crystal  symmetry  system  method  specific surface energy [J m⁻²]
TiSnO3  P6_322  (0001) face  r2SCAN+rVV10  0.1
(N2O)(SO2F2)2  P1  (101) surface  r2SCAN+rVV10  0.1
TaNb4S4  R3m  (10-11) surface  r2SCAN  1.2
BeGeSi29N40  P1  (100) surface  r2SCAN  2.6
Mg2VF6  P4_2/mnm  (110) face  r2SCAN+U  0.8
BaRhPdInPb  P4/nmm  (111) face  r2SCAN  0.8
CaYGaGeO6  Pm  (021) surface  r2SCAN+rVV10  1.6
Ag2HgGeSeS3  Cm  (11-1) face  r2SCAN  0.3